Computed values

TiMoGe2Si2 (C2)
functional: DFT (r2SCAN)
electron-phonon resistivity at 300 K: 53.1 micro-ohm cm

Ag2ZnPbSe4 (I-4)
functional: hybrid DFT (HSE06)
E_f: -0.37 eV/atom

CNH6F (R3m), +1.5% biaxial strain in the (0001) plane, other dimensions held
functional: rVV10
lowest Γ-point phonon frequency excluding acoustic modes (imaginary reported as negative): 132.0 cm⁻¹

SrInSnH (P3m1)
functional: hybrid DFT (HSE06)
Γ-point frequency of the computational cell's topmost phonon branch: 1140 cm⁻¹

ScCoZn (Imma)
functional: hybrid DFT (HSE06)
DOS within ~0.2 eV of E_F: 0.366 states/eV per atom
G_H: 49.32 GPa
isotropic Young's modulus in the Voigt–Reuss–Hill (VRH) scheme: 130.0 GPa
Voigt-Reuss-Hill Poisson ratio ν_VRH: 0.318
longitudinal acoustic velocity (polycrystalline average): 5.402 km s⁻¹
transverse sound velocity v_t of the polycrystalline aggregate: 2.789 km s⁻¹

ZrTa2TiB4 (Pmm2)
functional: DFT-LDA
remark: doubtful: it includes the strain energy of another functional's geometry
E_f: -0.82 eV/atom

Zr3AgZn2 (P4/mmm), +0.8% biaxial strain in the (001) plane
functional: rev-vdW-DF2
DOS within ~0.2 eV of E_F: 0.691 states/eV per atom

RbSrBiBr6 (P312)
functional: DFT-LDA
remark: doubtful
m_h* (harmonic average over directions): 3.310 m0

AlPt (P4/mmm)
functional: LAK
DOS within ~0.4 eV of E_F: 0.316 states/eV per atom

NaLiCuPS4 (I-4)
functional: HSEsol
bulk modulus: 43 GPa

Zr3PdPt2Zn3In3 (Imm2)
functional: PET-OMAD-S (machine-learned potential)
lowest Γ-point phonon frequency excluding acoustic modes (imaginary reported as negative): 13.19 cm⁻¹

In2GaAl2As5 (I-4m2)
functional: PET-OMAD-S (machine-learned potential)
E_f: -0.30 eV/atom